LAK on r²SCAN geometries predicts that an O atom (bonded to 3 In and 1 Zn; to 3 In and 2 Zn without the defect; 2.68 Å from the defect) at an O vacancy holding two H (charge 0; as two H on metals; the missing O was bonded to 3 In and 1 Zn; nearest metals In at 2.1 Å, Zn at 2.1 Å, In at 2.2 Å, In at 2.6 Å and Zn at 2.9 Å) in a-InZnO (In:Zn = 1:3) (remark: such values missed their lab check; a learned potential made the glass) has a ¹⁷O C_Q of 4.83 MHz. LAK on r²SCAN geometries gives an O atom (bonded to 1 In, 1 Ga and 1 Zn; 2.99 Å from the defect) at an O vacancy (charge 0; the missing O was bonded to 3 In and 1 Ga; nearest metals In at 1.7 Å, Ga at 1.8 Å, In at 2.4 Å, In at 2.6 Å and Zn at 3.3 Å) in low-density a-InGaZnO4 (ρ = 5.53 g/cm³) (remark: such values missed their lab check; a learned potential made the glass; the sign means little, as η is near 1) a ¹⁷O C_Q of 4.65 MHz. r²SCAN gives an O atom (bonded to 2 In and 2 Zn; 3.81 Å from the defect) at interstitial H (charge +1; as a hydroxyl; nearest metals Ga at 2.4 Å, In at 2.7 Å, In at 2.8 Å, Ga at 2.9 Å and Zn at 3.0 Å) in amorphous In-Ga-Zn oxide (In:Ga:Zn = 2:1:1) (remark: such values missed their lab check; a learned potential made the glass) a ¹⁷O C_Q of -2.57 MHz and a quadrupole asymmetry parameter η of 0.67. HSE06 on r²SCAN geometries gives an O atom (bonded to 2 In and 2 Ga; 2.82 Å from the defect) at an O vacancy holding one H (charge +1; as H on metal; the missing O was bonded to 3 In; nearest metals In at 2.0 Å, In at 2.2 Å, In at 2.5 Å, Ga at 3.4 Å and In at 3.4 Å) in a-InGaO (In:Ga = 1:1) (remark: such values missed their lab check; a learned potential made the glass) a ¹⁷O C_Q of 2.70 MHz. LAK on r²SCAN geometries predicts that an O atom (bonded to 4 In; 3.91 Å from the defect) at interstitial H (charge -1; as H on metal; nearest metals In at 2.0 Å, In at 2.0 Å, In at 2.3 Å, Zn at 3.0 Å and Zn at 3.0 Å) in non-crystalline In–Ga–Zn oxide with [In]:[Ga]:[Zn] = 4:2:3 (remark: such values missed their lab check; a learned potential made the glass; usually not the lowest form at this charge; includes a lasting rearrangement of the glass) has a ¹⁷O C_Q of 2.10 MHz. LAK on r²SCAN geometries predicts that an O atom (bonded to 2 In and 1 Ga; to 2 In, 1 Ga and 1 Zn without the defect; 2.67 Å from the defect) at an O vacancy holding two H (charge 0; as two H on metals; the missing O was bonded to 2 In, 1 Ga and 1 Zn; nearest metals Ga at 2.0 Å, In at 2.4 Å, Zn at 2.4 Å, In at 2.5 Å and In at 3.2 Å) in non-crystalline In–Ga–Zn oxide with [In]:[Ga]:[Zn] = 4:1:1 (remark: such values missed their lab check; a learned potential made the glass) has a ¹⁷O C_Q of 5.33 MHz. LAK on r²SCAN geometries predicts that an O atom (bonded to 2 In, 1 Ga and 1 Zn at 1.97 to 2.28 Å) in non-crystalline In–Ga–Zn oxide with [In]:[Ga]:[Zn] = 2:1:3 (non-defective cell, melt-quench realization 1) (remark: such values missed their lab check; a learned potential made the glass) has a ¹⁷O C_Q of -2.51 MHz. HSE06 on r²SCAN geometries gives an O atom (bonded to 1 Ga and 2 Zn; 2.56 Å from the defect) at interstitial H (charge +1; as a hydroxyl; nearest metals Zn at 2.3 Å, Zn at 2.5 Å, Zn at 2.5 Å, In at 2.6 Å and Ga at 2.7 Å) in amorphous In-Ga-Zn oxide (In:Ga:Zn = 1:1:4) (remark: such values missed their lab check; a learned potential made the glass) a ¹⁷O C_Q of 5.39 MHz. r²SCAN with semicore states gives an O atom (bonded to 1 In, 1 Ga and 2 Zn at 1.87 to 2.30 Å) in non-crystalline In–Ga–Zn oxide with [In]:[Ga]:[Zn] = 3:1:2 (non-defective cell, melt-quench realization 1) (remark: such values missed their lab check; a learned potential made the glass; the sign means little, as η is near 1) a ¹⁷O C_Q of 2.81 MHz. LAK on r²SCAN geometries predicts that an O atom (bonded to 3 In and 1 Zn; 2.90 Å from the defect) at an O vacancy holding one H (charge -1; as H on metal; the missing O was bonded to 2 In and 2 Zn; nearest metals Ga at 1.6 Å, In at 1.6 Å, Zn at 2.1 Å, Ga at 3.2 Å and Zn at 3.4 Å) in non-crystalline In–Ga–Zn oxide with [In]:[Ga]:[Zn] = 3:1:1 (remark: such values missed their lab check; a learned potential made the glass; it may ionize in a larger cell; metals trap two of the electrons, and in HSE06 such forms are almost never as stable as charge +1) has a ¹⁷O C_Q of -2.19 MHz. r²SCAN predicts that an O atom (bonded to 1 Ga and 2 Zn; 3.14 Å from the defect) at an O vacancy holding one H (charge +1; as H on metal; the missing O was bonded to 2 Ga and 1 Zn; nearest metals Ga at 1.8 Å, Ga at 2.1 Å, Ga at 3.2 Å, Zn at 3.4 Å and Zn at 3.4 Å) in non-crystalline In–Ga–Zn oxide with [In]:[Ga]:[Zn] = 1:1:2 (remark: such values missed their lab check; a learned potential made the glass; includes a lasting rearrangement of the glass) has a ¹⁷O C_Q of 5.94 MHz and a quadrupole asymmetry parameter η of 0.82. HSE06 on r²SCAN geometries gives an O atom (bonded to 2 Ga and 1 Zn; 3.22 Å from the defect) at an O vacancy (charge +2; the missing O was bonded to 3 Ga; nearest metals Ga at 1.7 Å, Ga at 1.9 Å, Zn at 3.1 Å, Zn at 3.3 Å and Ga at 3.4 Å) in non-crystalline In–Ga–Zn oxide with [In]:[Ga]:[Zn] = 1:3:2 (remark: such values missed their lab check; a learned potential made the glass; includes a lasting rearrangement of the glass) a ¹⁷O C_Q of 4.03 MHz.